Simulation summary

TiB2 in P6/mmm, Pt migration by the vacancy mechanism, on Ti's site, paired with a vacancy of Ti, rich limits set by the pure elements or spontaneous vacancies, ignoring other compounds; PBEsol on r2SCAN geometries (remark: the same calculation in r2SCAN missed its lab check; may not be converged with the cell's size; diffusion in real samples may be far faster); activation energy of diffusion with equilibrium vacancies (Ti-rich) 10.36 eV; activation energy of diffusion with equilibrium vacancies (B-rich) 6.97 eV
W (tungsten) in No. 223, vacancy-mediated Re diffusion, replacing tungsten, with a tungsten-site vacancy as its partner; optB86b-vdW on r2SCAN geometries (remark: the same calculation in r2SCAN missed its lab check on differences between solutes); activation energy of diffusion with equilibrium vacancies 6.50 eV; activation energy of diffusion at a fixed vacancy concentration 2.89 eV
TaTiN2 in No. 141, vacancy-mediated Sb diffusion, atomically ordered alloy, impurity substituting for nitrogen and paired with a vacant nitrogen site; PBEsol on r2SCAN geometries (remark: the same calculation in r2SCAN missed its lab check; diffusion in real samples may be far faster); activation energy of diffusion with equilibrium vacancies (against N2) 4.23 eV
RhSi (rhodium silicide) in No. 62, vacancy-mediated Cu diffusion, at a Si lattice site with a paired Si vacancy, cell axes ordered b < a < c, rich limits bounded by the pure elements or by spontaneously forming vacancies, no competing compounds included; PBEsol on r2SCAN geometries (remark: the same calculation in r2SCAN missed its lab check; diffusion in real samples may be far faster); activation energy of diffusion with equilibrium vacancies (Rh-rich) 1.91 eV; activation energy of diffusion with equilibrium vacancies (Si-rich) 3.68 eV
Ti2AlC in P63/mmc, Ir migration by the vacancy mechanism, on Al's site, paired with a vacancy of Al; PBEsol on r2SCAN geometries (remark: the same calculation in r2SCAN missed its lab check; diffusion in real samples may be far faster); activation energy of diffusion with equilibrium vacancies (against bulk Al) 3.63 eV
W2C (tungsten semicarbide) in No. 162, vacancy-mediated Ga diffusion, W sublattice, paired with V_W, rich limits at the elemental references or the onset of spontaneous vacancy formation, other compounds not considered; optB86b-vdW on r2SCAN geometries (remark: the same calculation in r2SCAN missed its lab check; diffusion in real samples may be far faster); activation energy of diffusion with equilibrium vacancies (W-rich) 4.07 eV; activation energy of diffusion with equilibrium vacancies (C-rich) 3.99 eV
Nb2N (diniobium nitride) in No. 162, vacancy-mediated Na diffusion, Nb sublattice, paired with V_Nb, rich limits at the elemental references or the onset of spontaneous vacancy formation, other compounds not considered; optB86b-vdW on r2SCAN geometries (remark: the same calculation in r2SCAN missed its lab check; diffusion in real samples may be far faster); activation energy of diffusion with equilibrium vacancies (Nb-rich) 6.28 eV; activation energy of diffusion with equilibrium vacancies (N-rich) 4.71 eV
NbN (niobium mononitride) in No. 187, vacancy-mediated Fe diffusion, Nb sublattice, paired with V_Nb, rich limits at the elemental references or the onset of spontaneous vacancy formation, other compounds not considered; PBEsol on r2SCAN geometries (remark: the same calculation in r2SCAN missed its lab check; diffusion in real samples may be far faster); activation energy of diffusion with equilibrium vacancies (Nb-rich) 6.10 eV; activation energy of diffusion with equilibrium vacancies (N-rich) 3.44 eV